First-principles data

crystal, symmetry, method, largest spin moment on one atom [μB]
hexagonal Gd2O3, P-3m1, SCAN, 6.835